We ran DFT (PBEsol) on a (100)-oriented surface of gallium(III) antimonide (GaSb) (I-4m2, no. 119) (8.2-Å-thick slab) and found that its surface energy σ is 0.51 J/m2.

When ZnHgSTe(11-20) (P3m1, no. 156) (6.5-Å-thick slab) is calculated with DFT (r2SCAN), the surface energy σ is 0.23 J/m2.

We ran DFT (PBEsol) on SnSiO4(010) (Cmmm, no. 65) (12.9-Å-thick slab) and found that its surface energy σ is 1.24 J/m2.

When the (001) surface of OsGa3 (P42/mnm) (10.1 Å film) is calculated with DFT (r2SCAN) (remark: doubtful: it includes the strain energy of another functional's geometry), the surface energy σ is 2.08 J/m2.

When orthorhombic palladium monosilicide(100) (8.4-Å-thick slab) is calculated with DFT (PBE), the surface energy σ is 1.47 J/m2.

We ran PET-OMat-S (machine-learned potential) on the (11-20) surface of InGaAlAs3 (P3m1) (6.2 Å film) and found that its surface energy σ is 0.56 J/m2.

When SrSnP(100) (P4/nmm, no. 129) (6.5-Å-thick slab) is calculated with DFT (r2SCAN) (remark: doubtful: it includes the strain energy of another functional's geometry), the surface energy σ is 0.74 J/m2.

When HfSnO4(010) (Cmmm, no. 65) (6.8-Å-thick slab) is calculated with PET-OMat-S (machine-learned potential), the surface energy σ is 0.94 J/m2.

We ran AM05 on PdAg2(001) (Immm, no. 71) (13.0-Å-thick slab) (remark: doubtful: it includes the strain energy of another functional's geometry) and found that its surface energy σ is 1.20 J/m2.

When B1 lithium chloride(001) (10.1-Å-thick slab) is calculated with DFT (LDA), the surface energy σ is 0.26 J/m2.

When the (11-20) surface of ZnGeN2 (R3m) (4.8 Å film) is calculated with PET-MAD-S 1.6 (machine-learned potential), the surface energy σ is 1.51 J/m2.

When TiGeSi(010) (C2/c, no. 15) (8.4-Å-thick slab) is calculated with DFT (PBE) (remark: doubtful: it includes the strain energy of another functional's geometry), the surface energy σ is 1.40 J/m2.

We ran DFT (r2SCAN) on the (11-20) surface of GaAlP2 (P3m1) (5.7 Å film) and found that its surface energy σ is 0.94 J/m2.

We ran RPBE+D3 on Au4N3F3(100) (C2, no. 5) (9.0-Å-thick slab) (remark: doubtful: it includes the strain energy of another functional's geometry) and found that its surface energy σ is 1.20 J/m2.

When Mg3ZnO4(110) (P4/mmm, no. 123) (10.6-Å-thick slab) is calculated with DFT (LDA) (remark: doubtful: it includes the strain energy of another functional's geometry), the surface energy σ is 1.14 J/m2.

When HfZrTiN3(010) (Imm2, no. 44) (6.7-Å-thick slab) is calculated with PET-MAD-S 1.6 (machine-learned potential), the surface energy σ is 1.41 J/m2.

When the (111) surface of LaBi3 (Pm-3m) (5.8 Å film) is calculated with DFT (PBE), the surface energy σ is 0.44 J/m2.

When GaB2As3(100) (Imm2, no. 44) (3.6-Å-thick slab) is calculated with PET-MAD-S 1.6+D3(BJ) (machine-learned potential), the surface energy σ is 0.93 J/m2.

When alpha-PbO2-type germanium oxide(001) (9.6-Å-thick slab) is calculated with DFT (PBEsol) (remark: doubtful), the surface energy σ is 1.40 J/m2.

We ran MACE-MPA-0 (machine-learned potential) on the (001) surface of rock-salt PbSe (Fm-3m) (18.6 Å film) and found that its surface energy σ is 0.16 J/m2.

We ran PET-OMat-S (machine-learned potential) on FeB-type titanium monosilicide(100) (13.1-Å-thick slab) and found that its surface energy σ is 2.27 J/m2.

When NbTaC(11-20) (P3m1, no. 156) (7.8-Å-thick slab) is calculated with PET-OMat-S (machine-learned potential), the surface energy σ is 3.08 J/m2.

We ran LDA+U on the (110) surface of beta-Zn2V2O7 (C2/m) (5.0 Å film) (remark: doubtful: it includes the strain energy of another functional's geometry) and found that its surface energy σ is 0.77 J/m2.

We ran DFT (PBEsol) on the (0001) surface of InCu3O2 (R-3m) (13.0 Å film) and found that its surface energy σ is 0.10 J/m2.

When C40 niobium disilicide(0001) (P6422, no. 181) (11.0-Å-thick slab) is calculated with DFT (r2SCAN) (remark: doubtful: it includes the strain energy of another functional's geometry), the surface energy σ is 2.40 J/m2.

When the (11-20) surface of CoCu (P-6m2) (4.9 Å film) is calculated with DFT (PBE) (remark: doubtful: it includes the strain energy of another functional's geometry), the surface energy σ is 2.48 J/m2.

When CrGeTe2(001) (Pnnm, no. 58) (4.1-Å-thick slab) is calculated with DFT (PBE), the surface energy σ is 0.20 J/m2.

When CoNiAl2(100) (Pmma, no. 51) (8.1-Å-thick slab) is calculated with DFT (PBE) (remark: doubtful: it includes the strain energy of another functional's geometry), the surface energy σ is 1.68 J/m2.

We ran vdW-DF2 on a (110)-oriented surface of caesium hexafluorosilicate (Cs2SiF6) (Fm-3m, no. 225) (9.4-Å-thick slab) and found that its surface energy σ is 0.28 J/m2.

When D1a WNi4(110) (12.0-Å-thick slab) is calculated with PET-OMat-S (machine-learned potential), the surface energy σ is 2.59 J/m2.

We ran DFT (r2SCAN) on the (010) surface of FeNiB (Ima2) (7.5 Å film) (remark: doubtful: it includes the strain energy of another functional's geometry) and found that its surface energy σ is 2.89 J/m2.

When Li2AgSb(100) (Cmcm, no. 63) (12.1-Å-thick slab) is calculated with PET-OMat-S (machine-learned potential), the surface energy σ is 0.36 J/m2.